Simulation summary

* Ge2N2O (Cmc21), +1.5% biaxial strain in the (001) plane: GGA-PBE (remark: doubtful) hole effective mass m_h* harmonically averaged over directions 1.674 mₑ
* WMo₂S₆ (P3m1, no. 156), -2% strain applied along the [11-20] axis: PBE+D3(BJ) hole effective mass m_h* harmonically averaged over directions 0.716 mₑ, strain energy per atom 5.264 meV/atom, uniaxial stress (+ tensile, − compressive) -4.853 GPa
* In₄AlP₃As₂ (R3m, no. 160): GGA-PBE (remark: doubtful: the gap is so narrow that the bands may be inverted) hole effective mass m_h* harmonically averaged over directions 0.084 mₑ
* Cs₂PtC₂ (P-3m1, no. 164): r2SCAN+rVV10 (remark: doubtful) hole effective mass m_h* harmonically averaged over directions 0.369 mₑ
* LiZnP (F-43m), -1% biaxial strain in the (001) plane: GGA-PBEsol hole effective mass m_h* harmonically averaged over directions 0.220 mₑ, strain energy per atom 1.600 meV/atom, direction-averaged in-plane stress σ_ip (positive for tension) -1.573 GPa
* ScI₃O₉ (P6₃, no. 173): GGA-PBEsol hole effective mass m_h* harmonically averaged over directions 3.272 mₑ, G_VRH 17.77 GPa, Young's modulus E in the Hill approximation 44.82 GPa, elastic stiffness coefficient c11 69.41 GPa, elastic stiffness coefficient c12 25.25 GPa
* MgCdZn₂S₄ (P3m1, no. 156), +1.5% (0001) biaxial strain: GGA-PBEsol hole effective mass m_h* harmonically averaged over directions 0.500 mₑ, strain energy per atom 3.331 meV/atom, direction-averaged in-plane stress σ_ip (positive for tension) 1.657 GPa
* KLiNb₂O₆ (R3, no. 146), -3% (0001) biaxial strain: GGA-PBE (remark: doubtful) hole effective mass m_h* harmonically averaged over directions 3.073 mₑ
* Hf₃Si₅C₈ (P-4, no. 81): rSCAN hole effective mass m_h* harmonically averaged over directions 0.885 mₑ
* Sb4S2TeSeI4 (Pm), +1.2% shear strain between [010] and [100]: PBE+D3(BJ) hole effective mass m_h* harmonically averaged over directions 1.559 mₑ, strain energy per atom 0.087 meV/atom, shear component of the stress tensor 0.079 GPa
* NbMo₂ReS₈, free-standing 2D crystal: GGA-PBE hole effective mass m_h* harmonically averaged over directions 3.394 mₑ
* LaYGa₂O₆ (R32, no. 155): SCAN (remark: doubtful) hole effective mass m_h* harmonically averaged over directions 1.691 mₑ
* Li₄TaBiNb₂O₁₂ (R3, no. 146), -3% strain applied along the [0001] axis: r2SCAN+D3(BJ) (remark: doubtful) hole effective mass m_h* harmonically averaged over directions 6.887 mₑ
* SnGe₆SeTe₆ (Cm, no. 8), +4.5% strain applied along the [100] axis: GGA-PBEsol (remark: doubtful: the gap is so narrow that the bands may be inverted) hole effective mass m_h* harmonically averaged over directions 0.276 mₑ
* monoclinic ZrO2 (P21/c), -4.5% biaxial strain in the (001) plane, other dimensions held: vdW-DF-cx (remark: doubtful) hole effective mass m_h* harmonically averaged over directions 1.911 mₑ
* CdBe5Se6 (P3m1): WC hole effective mass m_h* harmonically averaged over directions 0.517 mₑ
* WMoS4, sheet, -1.5% uniaxial strain along a shortest lattice vector: GGA-PBE hole effective mass m_h* harmonically averaged over directions 0.495 mₑ, strain energy per atom 2.950 meV/atom, σ_2D (uniaxial, tensile positive) -2.093 N/m
* ordered Cd₀.₂₅Zn₀.₇₅O (Cm, no. 8), +1% strain applied along the [100] axis: PBE+D3(BJ) hole effective mass m_h* harmonically averaged over directions 0.306 mₑ
* rutile (TiO₂), uniaxial ε_[001] = -2.4%, ε_⊥ = 0: GGA-PBE hole effective mass m_h* harmonically averaged over directions 5.386 mₑ, strain energy per atom 9.809 meV/atom, uniaxial stress (+ tensile, − compressive) -12.13 GPa; vs experiment: unstrained TiO2 (anatase, I41/amd): hole mass 0.8 m_e
* GaAlAs2 (Cm): revPBE+D3 hole effective mass m_h* harmonically averaged over directions 0.189 mₑ
* HfSiO₄ (R-3m, no. 166): vdW-DF hole effective mass m_h* harmonically averaged over directions 0.966 mₑ
* ordered Ga₀.₈Al₀.₂N (I-4, no. 82): GGA-PBE hole effective mass m_h* harmonically averaged over directions 0.431 mₑ
* Pb₂ZrTiO₆ (Pmm2, no. 25): revPBE (remark: doubtful) hole effective mass m_h* harmonically averaged over directions 0.545 mₑ
* cubic Ba₂BiSbO₆, biaxially strained by +2.4% in the (001) plane, cell otherwise fixed: GGA-PBE hole effective mass m_h* harmonically averaged over directions 0.689 mₑ, strain energy per atom 14.96 meV/atom, direction-averaged in-plane stress σ_ip (positive for tension) 6.064 GPa